Formula & Case & Functional & Remark & Result \\
\hline
amorphous In-Ga-Zn oxide (In:Ga:Zn = 1:3:2) & O atom (bonded to 1 In, 1 Ga and 1 Zn; 3.66 Å from the defect) at interstitial H (charge +1; as a hydroxyl; nearest metals Ga at 2.4 Å, Zn at 2.5 Å, Ga at 2.9 Å, In at 3.0 Å and In at 3.0 Å) & r2SCAN & such values missed their lab check; a learned potential made the glass & quadrupole coupling C_Q of ¹⁷O 5.18 MHz; field-gradient asymmetry η 0.13 \\
amorphous In-Ga-Zn oxide (In:Ga:Zn = 1:4:1) & O atom (bonded to 1 In and 3 Ga; 3.70 Å from the defect) at interstitial H (charge +1; as a hydroxyl; nearest metals In at 2.5 Å, In at 2.7 Å, Ga at 3.0 Å, In at 3.2 Å and In at 3.3 Å) & LAK on r2SCAN geometries & such values missed their lab check; a learned potential made the glass & quadrupole coupling C_Q of ¹⁷O 3.82 MHz \\
amorphous InGaZnO4 (cooled at 3 K/ps) & O atom (bonded to 1 In, 1 Ga and 2 Zn; 2.49 Å from the defect) at interstitial H (charge -1; as H on metal; nearest metals Zn at 1.7 Å, In at 2.0 Å, Ga at 2.4 Å, Zn at 3.0 Å and Ga at 3.1 Å) & LAK on r2SCAN geometries & such values missed their lab check; a learned potential made the glass; usually not the lowest form at this charge & quadrupole coupling C_Q of ¹⁷O 2.30 MHz \\
a-In-Zn-O (cation ratio In:Zn = 1:1) & O atom (bonded to 4 In; 3.62 Å from the defect) at an O vacancy (charge 0; the missing O was bonded to 3 In and 1 Zn; nearest metals Zn at 1.8 Å, In at 2.0 Å, In at 2.5 Å, In at 2.7 Å and Zn at 2.8 Å) & r2SCAN & such values missed their lab check; a learned potential made the glass; the sign means little, as η is near 1 & quadrupole coupling C_Q of ¹⁷O -1.47 MHz; field-gradient asymmetry η 0.93 \\
non-crystalline In–Ga–Zn oxide with [In]:[Ga]:[Zn] = 1:1:2 & O atom (bonded to 2 In, 1 Ga and 1 Zn; 3.14 Å from the defect) at an O vacancy holding one H (charge +1; as H on metal; the missing O was bonded to 1 In, 1 Ga and 2 Zn; nearest metals Zn at 1.6 Å, In at 2.0 Å, Ga at 2.5 Å, Zn at 3.1 Å and Zn at 3.3 Å) & HSE06 on r2SCAN geometries & such values missed their lab check; a learned potential made the glass; includes a lasting rearrangement of the glass & quadrupole coupling C_Q of ¹⁷O -3.68 MHz \\
amorphous In-Ga-Zn oxide (In:Ga:Zn = 3:1:1) & O atom (bonded to 1 In, 1 Ga and 1 Zn at 1.80 to 2.12 Å), defect-free, quenched sample 3 & r2SCAN & such values missed their lab check; a learned potential made the glass & quadrupole coupling C_Q of ¹⁷O 4.41 MHz; field-gradient asymmetry η 0.67 \\
a-In-Ga-O (cation ratio In:Ga = 3:1) & O atom (bonded to 3 In; 2.95 Å from the defect) at an O vacancy (charge +2; the missing O was bonded to 3 In; nearest metals In at 2.3 Å, In at 2.4 Å, In at 2.5 Å, In at 2.8 Å and Ga at 3.7 Å) & r2SCAN & such values missed their lab check; a learned potential made the glass & quadrupole coupling C_Q of ¹⁷O 3.52 MHz; field-gradient asymmetry η 0.42 \\
non-crystalline In–Ga–Zn oxide with [In]:[Ga]:[Zn] = 4:2:3 & O atom (bonded to 2 In, 1 Ga and 1 Zn at 1.93 to 2.17 Å), quenched structure 6, no defects & HSE06 on r2SCAN geometries & such values missed their lab check; a learned potential made the glass; the sign means little, as η is near 1 & quadrupole coupling C_Q of ¹⁷O 2.44 MHz \\
a-In-Ga-O (cation ratio In:Ga = 1:1) & O atom (bonded to 4 In at 2.10 to 2.32 Å), quenched structure 4, no defects & HSE06 on r2SCAN geometries & such values missed their lab check; a learned potential made the glass; the sign means little, as η is near 1 & quadrupole coupling C_Q of ¹⁷O -1.56 MHz \\
non-crystalline In–Ga–Zn oxide with [In]:[Ga]:[Zn] = 1:2:1 & O atom (bonded to 2 Ga and 1 Zn; 3.20 Å from the defect) at interstitial H (charge -1; as a hydroxyl; nearest metals Ga at 2.3 Å, Zn at 2.3 Å, In at 2.6 Å, Ga at 2.8 Å and Ga at 3.0 Å) & HSE06 on r2SCAN geometries & such values missed their lab check; a learned potential made the glass; it may ionize in a larger cell; metals trap two of the electrons, and in HSE06 such forms are almost never as stable as charge +1 & quadrupole coupling C_Q of ¹⁷O 5.77 MHz \\
non-crystalline In–Ga–Zn oxide with [In]:[Ga]:[Zn] = 2:1:3 & O atom (bonded to 3 In and 1 Ga at 1.91 to 2.34 Å), quenched structure 1, no defects & r2SCAN & such values missed their lab check; a learned potential made the glass & quadrupole coupling C_Q of ¹⁷O 2.57 MHz; field-gradient asymmetry η 0.53 \\
non-crystalline In–Ga–Zn oxide with [In]:[Ga]:[Zn] = 3:1:2 & O atom (bonded to 1 In and 2 Ga; 2.75 Å from the defect) at an O vacancy holding one H (charge +1; as H on metal; the missing O was bonded to 4 In; nearest metals In at 2.1 Å, In at 2.3 Å, In at 2.3 Å, In at 2.5 Å and Ga at 3.5 Å) & r2SCAN & such values missed their lab check; a learned potential made the glass & quadrupole coupling C_Q of ¹⁷O 5.59 MHz; field-gradient asymmetry η 0.22 \\
non-crystalline In–Ga–Zn oxide with [In]:[Ga]:[Zn] = 2:2:1 & O atom (bonded to 2 In, 1 Ga and 1 Zn; to 1 In, 1 Ga and 2 Zn without the defect; 3.31 Å from the defect) at interstitial H (charge -1; as a hydroxyl; nearest metals Zn at 2.5 Å, In at 2.6 Å, In at 2.6 Å, Zn at 2.9 Å and Ga at 3.0 Å) & HSE06 on r2SCAN geometries & such values missed their lab check; a learned potential made the glass; metals trap two of the electrons, and in HSE06 such forms are almost never as stable as charge +1; includes a lasting rearrangement of the glass & quadrupole coupling C_Q of ¹⁷O -3.17 MHz \\
non-crystalline In–Ga–Zn oxide with [In]:[Ga]:[Zn] = 5:1:3 & O atom (bonded to 2 In and 1 Zn; 3.96 Å from the defect) at interstitial H (charge -1; as H on metal; nearest metals In at 2.0 Å, In at 2.0 Å, Zn at 2.4 Å, Zn at 2.8 Å and In at 3.6 Å) & LAK on r2SCAN geometries & such values missed their lab check; a learned potential made the glass; usually not the lowest form at this charge & quadrupole coupling C_Q of ¹⁷O 4.06 MHz \\
amorphous In-Ga oxide (In:Ga = 1:2) & O atom (bonded to 2 In and 2 Ga at 1.86 to 2.33 Å), defect-free, quenched sample 1 & LAK on r2SCAN geometries & such values missed their lab check; a learned potential made the glass & quadrupole coupling C_Q of ¹⁷O 2.94 MHz \\
non-crystalline In–Ga–Zn oxide with [In]:[Ga]:[Zn] = 5:1:6 & O atom (bonded to 2 In and 2 Zn at 1.98 to 2.18 Å), quenched structure 4, no defects & r2SCAN with semicore states & such values missed their lab check; a learned potential made the glass & quadrupole coupling C_Q of ¹⁷O 3.48 MHz \\
amorphous In-Zn oxide (In:Zn = 1:3) & O atom (bonded to 1 In and 3 Zn; 2.77 Å from the defect) at interstitial H (charge -1; as a hydroxyl; nearest metals Zn at 2.3 Å, Zn at 2.4 Å, In at 2.7 Å, Zn at 2.7 Å and Zn at 2.8 Å) & HSE06 on r2SCAN geometries & such values missed their lab check; a learned potential made the glass; it may ionize in a larger cell; metals trap two of the electrons, and in HSE06 such forms are almost never as stable as charge +1 & quadrupole coupling C_Q of ¹⁷O 3.24 MHz \\
non-crystalline In–Ga–Zn oxide with [In]:[Ga]:[Zn] = 4:1:1 & O atom (bonded to 3 In and 1 Ga at 1.90 to 2.30 Å), quenched structure 4, no defects & LAK on r2SCAN geometries & such values missed their lab check; a learned potential made the glass & quadrupole coupling C_Q of ¹⁷O 1.92 MHz \\
non-crystalline In–Ga–Zn oxide with [In]:[Ga]:[Zn] = 2:1:1 & O atom (bonded to 1 In, 1 Ga and 1 Zn at 1.82 to 2.18 Å), quenched structure 1, no defects & LAK on r2SCAN geometries & such values missed their lab check; a learned potential made the glass & quadrupole coupling C_Q of ¹⁷O 4.50 MHz \\
non-crystalline In–Ga–Zn oxide with [In]:[Ga]:[Zn] = 2:3:1 & O atom (bonded to 2 In and 1 Ga; 2.25 Å from the defect) at an O vacancy (charge 0; the missing O was bonded to 2 In, 1 Ga and 1 Zn; nearest metals Ga at 1.6 Å, In at 1.7 Å, Zn at 2.1 Å, In at 2.5 Å and In at 3.5 Å) & r2SCAN & such values missed their lab check; a learned potential made the glass & quadrupole coupling C_Q of ¹⁷O 5.26 MHz; field-gradient asymmetry η 0.47 \\
amorphous Ga2O3 & O atom (bonded to 3 Ga; 3.93 Å from the defect) at interstitial H (charge -1; as a hydroxyl; nearest metals Ga at 2.4 Å, Ga at 2.4 Å, Ga at 2.5 Å, Ga at 2.8 Å and Ga at 3.2 Å) & HSE06 on r2SCAN geometries & such values missed their lab check; a learned potential made the glass; metals trap two of the electrons, and in HSE06 such forms are almost never as stable as charge +1; includes a lasting rearrangement of the glass & quadrupole coupling C_Q of ¹⁷O 5.34 MHz \\
non-crystalline In–Ga–Zn oxide with [In]:[Ga]:[Zn] = 2:1:2 & O atom (bonded to 2 Ga and 1 Zn; 3.00 Å from the defect) at an O vacancy holding one H (charge +1; as H on metal; the missing O was bonded to 1 In, 1 Ga and 2 Zn; nearest metals Zn at 2.0 Å, Zn at 2.0 Å, Ga at 2.2 Å, In at 2.9 Å and Zn at 3.1 Å) & LAK on r2SCAN geometries & such values missed their lab check; a learned potential made the glass; includes a lasting rearrangement of the glass & quadrupole coupling C_Q of ¹⁷O 5.21 MHz \\
a-Ga-Zn-O (cation ratio Ga:Zn = 1:5) & O atom (bonded to 1 Ga and 2 Zn; 3.12 Å from the defect) at an O vacancy (charge 0; the missing O was bonded to 1 Ga and 3 Zn; nearest metals Zn at 1.3 Å, Zn at 1.6 Å, Zn at 1.8 Å, Ga at 2.3 Å and Zn at 3.3 Å) & HSE06 on r2SCAN geometries & such values missed their lab check; a learned potential made the glass & quadrupole coupling C_Q of ¹⁷O 3.83 MHz \\
non-crystalline In–Ga–Zn oxide with [In]:[Ga]:[Zn] = 1:1:4 & O atom (bonded to 2 Ga and 1 Zn; 3.82 Å from the defect) (the lower in coupling of 2 such) at interstitial H (charge +1; as a hydroxyl; nearest metals Zn at 2.3 Å, Zn at 2.5 Å, Zn at 2.5 Å, In at 2.6 Å and Ga at 2.7 Å) & LAK on r2SCAN geometries & such values missed their lab check; a learned potential made the glass & quadrupole coupling C_Q of ¹⁷O 3.49 MHz \\